Calculated properties

We ran DFT (LDA) on a neutral Zn vacancy (site 1 of 2) in triclinic tin zinc oxide (SnZnO2) in P-1 (relative to the pure elements, supercell of 32 atoms) (remark: doubtful: it includes the strain energy of another functional's geometry) and found that its E_f is 2.47 eV.

When an orthorhombic intermetallic Ba2ZnAl2(010) slab in Immm (d_slab = 10.3 Å) is calculated with EV93, the electron work function is 3.01 eV.

We ran MS1 on neutral Ca on the La site in tetragonal intermetallic BaCaLa in P4/nmm (relative to the pure elements, supercell of 24 atoms) (remark: doubtful: it includes the strain energy of another functional's geometry) and found that its E_f is 0.23 eV.

When an orthorhombic intermetallic Ir6NiGa5(001) slab in Immm (d_slab = 12.7 Å) is calculated with DFT-r2SCAN, the electronic density of states near the Fermi level (within about 0.2 eV) is 0.397 states/eV per atom, the spin polarization near EF is -16.42 % and the maximum local spin moment is 1.093 μ_B.

We ran DFT-r2SCAN on Sb replacing Si (next to 1 Mo, 5 Si and 4 W) in tetragonal tantalum tungsten molybdenum silicide (TaW2Mo2Si10) in I4/mmm (2.5% Sb-doped) and found that its cell parameter a is 3.231 Å, its lattice constant c is 39.54 Å, its avg. dopant–NN distance (10 neighbors) is 2.710 Å and its change in cell volume per atom is 1.185 %.

We ran DFT-r2SCAN on a rhombohedral intermetallic Rh2Ni3(10-11) slab in R-3m (d_slab = 6.7 Å) and found that its electronic density of states near the Fermi level (within about 0.2 eV) is 1.075 states/eV per atom, its spin polarization near EF is -49.13 % and its maximum local spin moment is 1.079 μ_B.

We ran DFT-PBEsol on the (110) surface of MgSO4 in I41/amd (4.7 Å film) and found that its E_vac − E_VBM is 7.94 eV.

We ran r²SCAN+D3(BJ)-ATM on Zr replacing In in chalcopyrite CuInTe2 (on 1 of 10 sublattice sites) and found that its total spin moment ms of the cell is 1 μ_B and its maximum local spin moment is 0.595 μ_B.

When a neutral native Fe interstitial in trigonal titanium iron sulfide (Ti3FeS6) in P-31c (relative to the pure elements, supercell of 40 atoms) is calculated with r²SCAN+rVV10 (remark: doubtful: it includes the strain energy of another functional's geometry), the E_f is 0.29 eV.

We ran DFT (LDA) on a (110) film of Sr3Zn2Sn4 (about 9 Å thick (on the ordered crystal's own axes), with Ge for the outermost Sn) and found that its electron work function is 2.78 eV.

When monoclinic aluminum indium vanadium oxide (AlInV2O8) in C2/m is calculated with LDA+U, the mean atomic volume is 11.8 Å3/atom.

We ran DFT-HSE06 on a trigonal GaAl3N2P2(11-20) slab in P3m1 (d_slab = 3.5 Å) and found that its calculated band gap is 3.58 eV.

We ran DFT-r2SCAN on In substituting for Ga (3-fold site) in Sr6Ga5N in R-3c (1 in 10) and found that its electronic density of states near the Fermi level (within about 0.4 eV) is 0.401 states/eV per atom.

We ran r²SCAN+rVV10 on the (001) facet of monoclinic vanadium phosphide (VP4) in C2/c (d_slab = 5.4 Å) (remark: doubtful: it includes the strain energy of another functional's geometry) and found that its surface energy is 1.15 J m⁻².

We ran MS0 on Sn replacing Si (site 4 of 4) in monoclinic Si7C2Ge5 in C2 (on 1 of 21 sublattice sites) (remark: doubtful: it includes the strain energy of another functional's geometry) and found that its substitutional energy is 0.63 eV.

When MnB2 (P6/mmm) is measured, the ordered moment is 2.6 μB (for Mn, 77 K). We ran r²SCAN+SOC on AlB2-type MnB2 and found that its electronic density of states near the Fermi level (within about 0.4 eV) is 0.145 states/eV per atom, its maximum local spin moment is 3.055 μ_B and its maximum absolute site-resolved orbital moment m_orb is 0.004 μ_B.

When a hexagonal intermetallic ZrCu2Sn(10-10) slab in P6_3/mmc (d_slab = 11.1 Å) is calculated with DFT-r2SCAN, the electronic density of states near the Fermi level (within about 0.2 eV) is 0.351 states/eV per atom.

We ran r²SCAN+rVV10 on orthorhombic intermetallic NiAuSn2 in Pmmn and found that its calculated band gap is 0.00 eV.

When a hexagonal Nb4InC2Se(11-20) slab in P-6m2 (d_slab = 6.5 Å) is calculated with HSEsol, the calculated band gap is 0.00 eV.

When a neutral Ga vacancy (site 1 of 2) in RaGa2SiSe6 in P1 (30-atom cell) is calculated with DFT-HSE06, the calculated maximum bandgap in the neighbourhood of the Fermi energy is 1.790 eV and the calculated energy of the lowest unoccupied state relative to the highest occupied state is 0.000 eV.

We ran DFT-HSE06 on neutral Ga on the Zn site in trigonal ZnGa2GeO6 in P-3m1 (simulation box of 40 atoms) and found that its calculated maximum bandgap in the neighbourhood of the Fermi energy is 2.557 eV and its calculated energy of the lowest unoccupied state relative to the highest occupied state is 0.000 eV.

We ran DFT-HSE06 on tetragonal dysprosium iron silicide (DyFe4Si2) in P4_2/mnm and found that its net magnetic moment μ is 2.17 μB per atom.

We ran DFT-HSE06 on Fe replacing Co in cubic Co4B6O13 in I-43m (on 1 of 8 sublattice sites) (remark: not the ground state; doubtful) and found that its calculated maximum bandgap in the neighbourhood of the Fermi energy is 2.353 eV.

When orthorhombic intermetallic Au2Cu3Zn3 in Pmmm is calculated with DFT-PBEsol, the electronic density of states near the Fermi level (within about 0.4 eV) is 0.278 states/eV per atom.

We ran DFT-r2SCAN on Sr2ZrTaO6 in P-1 and found that its electronic density of states near the Fermi level (within about 0.4 eV) is 0.222 states/eV per atom.

We ran AK13 on As substituting for O (5-fold site) in Sr2ZrO4 in Pbam (1 in 16) and found that its total spin moment ms of the cell is 1.008 μ_B and its maximum local spin moment is 0.399 μ_B.

When the (11-20) facet of hexagonal hafnium oxide (Hf3O) in P6_322 (d_slab = 8.3 Å) is calculated with HISS, the electron work function is 3.47 eV.

When an orthorhombic Cd3Se2Te(010) slab in Imm2 (d_slab = 13.2 Å) is calculated with DFT-PBEsol, the conduction band minimum below the vacuum level is 4.41 eV.

We ran DFT-PBEsol on cubic intermetallic MoMnFeAl in F-43m and found that its mean atomic volume is 12.2 Å3/atom.

When cubic PoS2 in Fm-3m is calculated with DFT (LDA), the electronic density of states near the Fermi level (within about 0.4 eV) is 0.314 states/eV per atom.

We ran MACE-MPA-0 (machine-learned potential) on a tetragonal intermetallic MgTaPt2(110) slab in P4/mmm (d_slab = 10.1 Å) and found that its surface energy is 1.70 J m⁻².

We ran r²SCAN+SOC on a cubic intermetallic RuRh3(111) slab in Pm-3m (d_slab = 8.7 Å) and found that its electron work function is 5.12 eV.